Simulation summary

Formula & Symmetry & Functional & n$_{∞}$ & ε$_{inf}$ & Index of refraction at 589 nm & Birefringence in the long-wavelength limit & 589 nm birefringence & Direct absorption onset at α = 1 μm⁻¹ [eV] \\
\hline
Rb$_{3}$TbSb$_{2}$Te$_{6}$ & C2/m, #12 & r2SCAN+rVV10 shifted to the HSE06 gap & 3.15 & 9.91 & 5.25 & 0.456 & 2.628 & 2.05 \\